formula; symmetry; case; functional; remark; result
Ni6AuAg3Sn2; #156; -; rev-vdW-DF2; doubtful; electronic DOS in a window of about ±0.4 eV centered on the Fermi energy 0.879 states/eV per atom
Co2Pt(100) surface; #12; 15.4 Å thick film; BLYP; doubtful: it includes the strain energy of another functional's geometry; surface energy σ 1.28 J m⁻²
FeIr3; #123; -; PBEsol+DMFT; -; "max. long-lived d moment (PM state) 0.890 μ_B; max. d-shell μ_inst 2.060 μ_B"
TaRh2; Cmcm; (001) surface, 5.8 Å film; HISS; doubtful: it includes the strain energy of another functional's geometry; surface energy σ 2.80 J m⁻²
Cu2CdGeS3Se; #8; Bi atom occupying a Cd lattice site (BiCd), 1/4 substitution; r2SCAN meta-GGA; -; "unit cell dimension a 7.982 Å; unit cell dimension b 8.037 Å; c-axis length 6.522 Å; mean distance between the dopant and its 4 nearest neighbours 2.743 Å; relative variation of the volume per atom 2.050 %"
Ta4CuGa; P4/mcc; neutral Cu-on-Ga antisite, 24-atom cell; EV93; -; electronic DOS in a window of about ±0.4 eV centered on the Fermi energy 0.747 states/eV per atom
orthorhombic perovskite yttrium scandate(001) surface; -; 5.4 Å thick film; GGA-PBEsol; -; surface energy σ 1.44 J m⁻²
Pd2Ag2Al; I4/mmm; -; MS0; doubtful: it includes the strain energy of another functional's geometry; formation enthalpy -0.54 eV/atom
InGa4AlP6; #25; Sn atom occupying a Ga lattice site (SnGa) (site 2 of 4), 1/8 substitution; AM05; doubtful: it includes the strain energy of another functional's geometry; ΔE_sub 1.73 eV
Zr4InGeN2; P-6m2; (11-20) surface, 6.5 Å film; HISS; -; calculated bandgap 0.00 eV
ordered Ta1.5Nb0.5O5; #1; neutral O-site vacancy (VO) (site 8 of 10), 28-atom cell, chemical potentials of the pure elements; HSE06 hybrid DFT; -; formation energy E_f 6.39 eV
Rb4KF5; I4/m; (001) surface, 11.1 Å film; SCAN+rVV10; -; ionization potential (IP) 6.11 eV